First-principles data

Crystal	Symmetry	System	Functional	Remark	Result
HfO2 (hafnium oxide)	Pca21, orthorhombic	migration of the manganese interstitial, path: the lowest for long-range travel along one line, charge 0	r2SCAN	a change of spin could lower the barrier; a rival form or path lies close; the supercell may bias an open shell's anisotropy; not checked against measurements	migration barrier at a hydrostatic volume change of -1.5% 2.303 eV; migration barrier at a hydrostatic volume change of +1.5% 2.096 eV; migration barrier at +2% biaxial strain in the (001) plane 1.871 eV; migration barrier at -1% strain under uniaxial stress along [100] 2.249 eV; migration barrier at +1% strain under uniaxial stress along [100] 2.152 eV
4H-SiC	P63mc	Be migration by the interstitial mechanism, path: the lowest for long-range travel within one plane, charge +2	r2SCAN	not checked against measurements	migration barrier at a hydrostatic volume change of -1.5% 1.991 eV; migration barrier at a hydrostatic volume change of +1.5% 1.879 eV; migration barrier at -2% biaxial strain in the (001) plane 1.989 eV; migration barrier at +2% biaxial strain in the (001) plane 1.904 eV; migration barrier at -1% strain under uniaxial stress along [100] in the most favourable orientation 1.938 eV; migration barrier at +1% strain under uniaxial stress along [100] in the most favourable orientation 1.917 eV